Computed values

PBEsol run on YZrPd2Sb2 (space group P-3m1) finished: elastic modulus C33 = 96.58 GPa, elastic modulus C44 = 38.36 GPa, VRH Poisson's ratio = 0.343, polycrystalline longitudinal elastic wave velocity vl = 4.202 km s⁻¹, speed of sound (shear waves, polycrystal) = 2.056 km s⁻¹, θD from the mean sound velocity = 251.0 K
LDA run on beta1-Cu3Al (space group Fm-3m), +2% (111) biaxial strain finished: density of states within about 0.2 eV of the Fermi energy = 0.258 states/eV per atom, mean Fermi velocity ⟨vF⟩ = 12.01 10⁵ m/s, strain energy Es = 11.17 meV/atom, half-trace of the in-plane stress tensor (compression negative) = 7.380 GPa
LDA run on ScPtLi2 (space group P4/mmm), pressurized to 10 GPa finished: density of states within about 0.2 eV of the Fermi energy = 0.525 states/eV per atom, mean Fermi velocity ⟨vF⟩ = 4.460 10⁵ m/s
r2SCAN run on SrCoS2O8 (space group C2/m) (remark: without LO-TO splitting) finished: maximum zone-center phonon frequency (no LO-TO splitting) = 1220 cm⁻¹